BEEF-vdW + harmonic transition-state theory on rescaled rev-vdW-DF2 geometries and vibrations predicts that inward diffusion of F at the Ni/Si-terminated NiSi(010) surface (axes b < a < c, the most weakly bound atom of an adsorbed layer of 5.2 F atoms/nm² (3 per cell), with the others left on the surface, from its most stable site up to 2.15 Å deep to that 2.15 to 4.3 Å deep) (remark: not checked against measurements; a host atom moved far off its site; metastable, as a structure with a displaced host atom lies lower; a whole plane shifted sideways, so it may depend on the slab's size) has a base-10 logarithm of the rate constant in s⁻¹ at 200 °C of -0.9, a base-10 logarithm of the rate constant in s⁻¹ at 300 °C of 1.4 and a base-10 logarithm of the rate constant in s⁻¹ at 400 °C of 3.1.
r²SCAN+rVV10 + harmonic transition-state theory on rescaled rev-vdW-DF2 geometries and vibrations predicts that inward diffusion of Cl at the Si-terminated hexagonal MoSi2(10-11) surface (1.4 Cl atoms/nm², from its most stable site on the surface to that up to 2.15 Å deep) (remark: not checked against measurements; a lower route may have been missed; the saddle leads to a state with a displaced host atom) has a base-10 logarithm of the rate constant in s⁻¹ at 200 °C of -76.2, a base-10 logarithm of the rate constant in s⁻¹ at 300 °C of -60.8 and a base-10 logarithm of the rate constant in s⁻¹ at 400 °C of -50.0.
BEEF-vdW + harmonic transition-state theory on rescaled rev-vdW-DF2 geometries and vibrations gives N diffusion into the Mo(100) surface (weakest-bound atom of a 5.0 atoms/nm² N adlayer (4 per supercell), from its preferred adsorption site to its preferred subsurface site in the top 2.15 Å, others still adsorbed) (remark: not checked against measurements) a base-10 logarithm of the rate constant in s⁻¹ at 200 °C of -13.4, a base-10 logarithm of the rate constant in s⁻¹ at 300 °C of -8.9 and a base-10 logarithm of the rate constant in s⁻¹ at 400 °C of -5.7.
transition-state theory on r²SCAN+rVV10 gives the reaction Sr-O + NH3 → Sr-NH2 + H-O of one molecule with one Sr-O bond in SrTiO3 with an amorphous structure (at one 2.79 Å bond picked as typical, with the attacked Sr bonded to 8 O, and the leaving O to 3 Ti and 2 Sr at angles of 75°, 83°, 88° and 161° to the bond) (remark: not checked against measurements; a learned potential made the glass; other bonds change too; may be several orders of magnitude too high; the search is unsure in glasses with a metal; the attacked bond doesn't fully break; no tunnelling or back reaction) a log10 of the reaction rate constant k in s⁻¹ at 25 °C, starting from the molecular precursor state beside the bond of 6.0 and a common logarithm of the rate per bond in s⁻¹ at sorption equilibrium with 1 bar of gas at 25 °C of -22.6.
RPBE + harmonic transition-state theory on rescaled rev-vdW-DF2 geometries and vibrations predicts that outward N diffusion at Al3Ta(110) (Al-terminated) (subsurface (up to 2.15 Å deep) → surface, most stable site of each, for the weakest-bound N at 4.3 atoms/nm² (3/cell), others still adsorbed) (remark: not checked against measurements) has a base-10 logarithm of the rate constant in s⁻¹ at 200 °C of 2.6, a base-10 logarithm of the rate constant in s⁻¹ at 300 °C of 4.4 and a base-10 logarithm of the rate constant in s⁻¹ at 400 °C of 5.7.
BEEF-vdW + harmonic transition-state theory on rescaled rev-vdW-DF2 geometries and vibrations gives inward diffusion of S at the Al-terminated Al3Ti(110) surface (1.4 S atoms/nm², from its most stable site on the surface to that 2.15 to 5 Å deep) (remark: not checked against measurements; the saddle leads to a state with a displaced host atom) a base-10 logarithm of the rate constant in s⁻¹ at 200 °C of -40.6, a base-10 logarithm of the rate constant in s⁻¹ at 300 °C of -31.3 and a base-10 logarithm of the rate constant in s⁻¹ at 400 °C of -24.8.
r²SCAN+rVV10 + harmonic transition-state theory on rescaled rev-vdW-DF2 geometries and vibrations predicts that P diffusion into the Co/Si-terminated CoSi2(110) surface (P coverage 1.2 × 10¹⁴ cm⁻², on-surface → subsurface (to 2.15 Å depth), lowest-energy site for each) (remark: not checked against measurements; the saddle leads to a state with a displaced host atom) has a base-10 logarithm of the rate constant in s⁻¹ at 200 °C of -29.0, a base-10 logarithm of the rate constant in s⁻¹ at 300 °C of -21.7 and a base-10 logarithm of the rate constant in s⁻¹ at 400 °C of -16.6.
r²SCAN+rVV10 + harmonic transition-state theory on rescaled rev-vdW-DF2 geometries and vibrations gives outward diffusion of H at the ferromagnetic Ni(111) surface (the most weakly bound atom of an adsorbed layer of 14.7 H atoms/nm² (7 per cell), with the others left on the surface, from its most stable site 2.15 to 4.3 Å deep to that up to 2.15 Å deep, no tunneling) (remark: not checked against measurements) a base-10 logarithm of the rate constant in s⁻¹ at 200 °C of 7.4, a base-10 logarithm of the rate constant in s⁻¹ at 300 °C of 8.4 and a base-10 logarithm of the rate constant in s⁻¹ at 400 °C of 9.0.
r²SCAN+rVV10 + harmonic transition-state theory on rescaled rev-vdW-DF2 geometries and vibrations gives outward diffusion of N at the Si-terminated C49-TiSi2(021) surface (axes a < c < b, 1.2 N atoms/nm², from its most stable site up to 2.37 Å deep to that on the surface) (remark: not checked against measurements; the real surface would probably be partly covered by its own adatoms) a base-10 logarithm of the rate constant in s⁻¹ at 200 °C of 3.1, a base-10 logarithm of the rate constant in s⁻¹ at 300 °C of 4.8 and a base-10 logarithm of the rate constant in s⁻¹ at 400 °C of 6.1.
rev-vdW-DF2 + harmonic transition-state theory gives outward O diffusion at ZrSi2(021) (Si-terminated) (axes c < a < b, weakest-bound atom of a 9.8 O atoms/nm² adlayer (6 per cell), others kept on the surface, from its most stable site 2.58–5.16 Å deep to its most stable site within 2.58 Å below the surface) (remark: not checked against measurements) a base-10 logarithm of the rate constant in s⁻¹ at 200 °C of 2.0, a base-10 logarithm of the rate constant in s⁻¹ at 300 °C of 3.9 and a base-10 logarithm of the rate constant in s⁻¹ at 400 °C of 5.3.
transition-state theory on r²SCAN+rVV10 predicts that the reaction Si-O + NH3 → Si-NH2 + H-O of one molecule with one Si-O bond in a-SiOₓ (x = 1.5, Si44O66 model) (for a representative 1.62 Å Si–O bond, attacked Si coordinated by 3 O and 1 Si, leaving O by 2 Si, Si–O–Si angle 150°) (remark: not checked against measurements; the glass is a bond-switching model; may be several orders of magnitude too high; no tunnelling or back reaction) has a log10 of the reaction rate constant k in s⁻¹ at 25 °C, starting from the molecular precursor state beside the bond of -29.2 and a common logarithm of the rate per bond in s⁻¹ at sorption equilibrium with 1 bar of gas at 25 °C of -29.2.
RPBE + harmonic transition-state theory on rescaled rev-vdW-DF2 geometries and vibrations predicts that outward diffusion of C at the Al-terminated θ-CuAl2(001) surface (1.4 C atoms/nm², from its most stable site 2.15 to 5 Å deep to that up to 2.15 Å deep) (remark: not checked against measurements) has a base-10 logarithm of the rate constant in s⁻¹ at 200 °C of 7.4, a base-10 logarithm of the rate constant in s⁻¹ at 300 °C of 8.4 and a base-10 logarithm of the rate constant in s⁻¹ at 400 °C of 9.1.
RPBE + harmonic transition-state theory on rescaled rev-vdW-DF2 geometries and vibrations gives outward N diffusion at ScSi(010) (Sc-terminated) (axes c < a < b, 1.7 N atoms/nm², from its most stable site 2.15 to 4.3 Å deep to that up to 2.15 Å deep) (remark: not checked against measurements; run without spin, though it may be magnetic) a base-10 logarithm of the rate constant in s⁻¹ at 200 °C of 2.7, a base-10 logarithm of the rate constant in s⁻¹ at 300 °C of 4.5 and a base-10 logarithm of the rate constant in s⁻¹ at 400 °C of 5.7.
transition-state theory on r²SCAN+rVV10 gives the reaction Hf-O + NH3 → Hf-NH2 + H-O of one molecule with one Hf-O bond in HfAl2O5 with an amorphous structure (one site picked for a low TS, d(Hf–O) = 3.89 Å, CN(attacked Hf) = 6 O, CN(leaving O) = 1 Al + 2 Hf, angles to the bond at O = 64°, 67°, 134°) (remark: not checked against measurements; a learned potential made the glass; other bonds change too; may be several orders of magnitude too high; the search is unsure in glasses with a metal; the attacked bond doesn't fully break; a higher saddle may lie on the way; no tunnelling or back reaction) a log10 of the reaction rate constant k in s⁻¹ at 25 °C, starting from the molecular precursor state beside the bond of 7.1.
r²SCAN+rVV10 + harmonic transition-state theory on rescaled rev-vdW-DF2 geometries and vibrations gives N diffusion into the Al/Ir-terminated IrAl(110) surface (weakest-bound atom of a 5.9 atoms/nm² N adlayer (3 per supercell), from its preferred adsorption site to its preferred subsurface site in the top 2.15 Å, others still adsorbed) (remark: not checked against measurements; the layer reconstructs the surface, and other reconstructions may be lower; metastable, as a structure with two adatoms bonded lies lower; a lower route may have been missed; the saddle leads to a state with another adatom moved) a base-10 logarithm of the rate constant in s⁻¹ at 200 °C of -10.7, a base-10 logarithm of the rate constant in s⁻¹ at 300 °C of -6.6 and a base-10 logarithm of the rate constant in s⁻¹ at 400 °C of -3.7.
transition-state theory on r²SCAN+rVV10 gives the reaction Ta-O + CH3OH → Ta-OCH3 + H-O of one molecule with one Ta-O bond in Ta2O5 with an amorphous structure (one bond selected for low TS and product energies, r = 1.97 Å, CN(attacked Ta) = 6 O, CN(leaving O) = 2 Ta, angle at the leaving atom 171°) (remark: not checked against measurements; a learned potential made the glass; other bonds change too; the search is unsure in glasses with a metal; the attacked bond doesn't fully break; no tunnelling or back reaction) a log10 of the reaction rate constant k in s⁻¹ at 400 °C, starting from the molecular precursor state beside the bond of 10.9, a common logarithm of the rate per bond in s⁻¹ at sorption equilibrium with 1 bar of gas at 400 °C of 2.6, a log10 of the reaction rate constant k in s⁻¹ at 900 °C, starting from the molecular precursor state beside the bond of 12.0 and a common logarithm of the rate per bond in s⁻¹ at sorption equilibrium with 1 bar of gas at 900 °C of 3.0.
RPBE + harmonic transition-state theory on rescaled rev-vdW-DF2 geometries and vibrations gives outdiffusion of atomic nitrogen at the aluminum/nickel-terminated NiAl(110) surface (subsurface (up to 2.15 Å deep) → surface, most stable site of each, for the weakest-bound N at 5.7 atoms/nm² (4/cell), others still adsorbed) (remark: not checked against measurements) a base-10 logarithm of the rate constant in s⁻¹ at 200 °C of 2.7, a base-10 logarithm of the rate constant in s⁻¹ at 300 °C of 4.5 and a base-10 logarithm of the rate constant in s⁻¹ at 400 °C of 5.7.
r²SCAN+rVV10 + harmonic transition-state theory on rescaled rev-vdW-DF2 geometries and vibrations gives inward diffusion of F at the Si-terminated PtSi(011) surface (axes b < a < c, the most weakly bound atom of an adsorbed layer of 5.1 F atoms/nm² (4 per cell), with the others left on the surface, from its most stable site on the surface to that up to 2.37 Å deep) (remark: not checked against measurements; the saddle leads to a state with a displaced host atom) a base-10 logarithm of the rate constant in s⁻¹ at 200 °C of -43.0, a base-10 logarithm of the rate constant in s⁻¹ at 300 °C of -33.4 and a base-10 logarithm of the rate constant in s⁻¹ at 400 °C of -26.7.
transition-state theory on PBE0-D3(BJ) with Lindemann falloff predicts that the gas-phase reaction Al(CH3)Br2 → AlBr + CH3Br (remark: the same calculation in ωB97M-V missed its lab check on main-group rates) has a base-10 logarithm of the reaction rate constant in s⁻¹ at 300 °C in N2 at 100 Pa of -22.9.
transition-state theory on r²SCAN+rVV10 gives the reaction Si-N + CH3OH → Si-OCH3 + H-N of one molecule with one Si-N bond in SiBCN glass (H atomic fraction 8%, model stoichiometry Si28B24N54C8H10) (for one representative 1.75 Å Si–N bond, attacked Si coordinated by 4 N, leaving N by 3 Si, at 99° and 125° to the breaking bond) (remark: not checked against measurements; the glass is a bond-switching model; other bonds change too; this glass's gap and easiest reactions may be those of defects; the attacked bond doesn't fully break; no tunnelling or back reaction) a log10 of the reaction rate constant k in s⁻¹ at 400 °C, starting from the molecular precursor state beside the bond of -18.3, a common logarithm of the rate per bond in s⁻¹ at sorption equilibrium with 1 bar of gas at 400 °C of -19.3, a log10 of the reaction rate constant k in s⁻¹ at 900 °C, starting from the molecular precursor state beside the bond of -5.9 and a common logarithm of the rate per bond in s⁻¹ at sorption equilibrium with 1 bar of gas at 900 °C of -9.5.
r²SCAN+rVV10 + harmonic transition-state theory on rescaled rev-vdW-DF2 geometries and vibrations predicts that outward B diffusion at Ru(10-11) (boron at 1.5 atoms per nm², moving from its lowest energy minimum at depths of 2.15 to 4.3 Å to its lowest at depths up to 2.15 Å) (remark: not checked against measurements) has a base-10 logarithm of the rate constant in s⁻¹ at 200 °C of -5.1, a base-10 logarithm of the rate constant in s⁻¹ at 300 °C of -1.9 and a base-10 logarithm of the rate constant in s⁻¹ at 400 °C of 0.3.
r²SCAN+rVV10 + harmonic transition-state theory on rescaled rev-vdW-DF2 geometries and vibrations gives outdiffusion of atomic hydrogen at the silicon/titanium-terminated TiSi(210) surface (axes b < c < a, 1.0 H atoms/nm², from its most stable site up to 2.15 Å deep to that on the surface, no tunneling) (remark: not checked against measurements) a base-10 logarithm of the rate constant in s⁻¹ at 200 °C of 8.3, a base-10 logarithm of the rate constant in s⁻¹ at 300 °C of 9.2 and a base-10 logarithm of the rate constant in s⁻¹ at 400 °C of 9.8.
transition-state theory on r²SCAN+rVV10 gives the reaction Al-O + CH3OH → Al-OCH3 + H-O of one molecule with one Al-O bond in LaAlO3 with an amorphous structure (one representative 1.75 Å bond forming angles of 85°, 121° and 126° at O, with 4 O ligands on the attacked Al and 2 Al and 2 La on the leaving O) (remark: not checked against measurements; a learned potential made the glass; other bonds change too; the search is unsure in glasses with a metal; includes the molecule's move from another atom, where it may react more easily; the attacked bond doesn't fully break; a higher saddle may lie on the way; no tunnelling or back reaction) a log10 of the reaction rate constant k in s⁻¹ at 400 °C, starting from the molecular precursor state beside the bond of 8.2 and a log10 of the reaction rate constant k in s⁻¹ at 900 °C, starting from the molecular precursor state beside the bond of 10.4.
rev-vdW-DF2 + harmonic transition-state theory predicts that bulkward diffusion of O at ε-TaN(10-11) (N termination) (O coverage 1.2 × 10¹⁴ cm⁻², on-surface → subsurface (to 2.15 Å depth), lowest-energy site for each) (remark: not checked against measurements) has a base-10 logarithm of the rate constant in s⁻¹ at 200 °C of -15.5, a base-10 logarithm of the rate constant in s⁻¹ at 300 °C of -10.6 and a base-10 logarithm of the rate constant in s⁻¹ at 400 °C of -7.1.
transition-state theory on r²SCAN+rVV10 gives the reaction Si-C + H2S → Si-SH + H-C of one molecule with one Si-C bond in hydrogenated amorphous silicon carbide (SiC:H) with 42% H (modelled as Si40C44H60) (at one 1.88 Å bond picked as typical, with the attacked Si bonded to 4 C, and the leaving C to 2 H and 2 Si at angles of 107°, 108° and 111° to the bond) (remark: not checked against measurements; the glass is a bond-switching model; may be several orders of magnitude too high; no tunnelling or back reaction) a log10 of the reaction rate constant k in s⁻¹ at 25 °C, starting from the molecular precursor state beside the bond of -38.7 and a common logarithm of the rate per bond in s⁻¹ at sorption equilibrium with 1 bar of gas at 25 °C of -43.1.
BEEF-vdW + harmonic transition-state theory on rescaled rev-vdW-DF2 geometries and vibrations predicts that outward F diffusion at Pd(111) (the most weakly bound atom of an adsorbed layer of 5.0 F atoms/nm² (3 per cell), with the others left on the surface, from its most stable site 2.15 to 4.3 Å deep to that on the surface) (remark: not checked against measurements; a host atom moved far off its site; the saddle leads to a state with a displaced host atom) has a base-10 logarithm of the rate constant in s⁻¹ at 200 °C of 7.4, a base-10 logarithm of the rate constant in s⁻¹ at 300 °C of 8.4 and a base-10 logarithm of the rate constant in s⁻¹ at 400 °C of 9.1.
transition-state theory on r²SCAN+rVV10 predicts that the reaction Si-O + H2 → Si-H + H-O of one molecule with one Si-O bond in MgSiO3 with an amorphous structure (reaction at Si in 4-fold O coordination, cleaving a representative 1.63 Å bond to O that is linked to 1 Si and 2 Mg at 117° and 125° to the cleaved bond) (remark: not checked against measurements; a learned potential made the glass; other bonds change too; the search is unsure in glasses with a metal; the highest of 3 saddles; includes the molecule's move from another atom, where it may react more easily; rough, as the saddle's unstable mode wasn't resolved; a higher saddle may lie on the way; no tunnelling or back reaction) has a log10 of the reaction rate constant k in s⁻¹ at 400 °C, starting from the molecular precursor state beside the bond of -2.7 and a log10 of the reaction rate constant k in s⁻¹ at 900 °C, starting from the molecular precursor state beside the bond of 3.8.
transition-state theory on r²SCAN+rVV10 predicts that the reaction Ca-O + H2 → Ca-H + H-O of one molecule with one Ca-O bond in CaMgSi2O6 with an amorphous structure (for one 2.31 Å bond chosen for a low-energy transition state, attacked Ca bonded to 6 O, leaving O bonded to 1 Si and 2 Ca at 108° and 132° to that bond) (remark: not checked against measurements; a learned potential made the glass; other bonds change too; the search is unsure in glasses with a metal; the attacked bond doesn't fully break; no tunnelling or back reaction) has a log10 of the reaction rate constant k in s⁻¹ at 400 °C, starting from the molecular precursor state beside the bond of 5.2, a common logarithm of the rate per bond in s⁻¹ at sorption equilibrium with 1 bar of gas at 400 °C of -1.1, a log10 of the reaction rate constant k in s⁻¹ at 900 °C, starting from the molecular precursor state beside the bond of 8.1 and a common logarithm of the rate per bond in s⁻¹ at sorption equilibrium with 1 bar of gas at 900 °C of 2.1.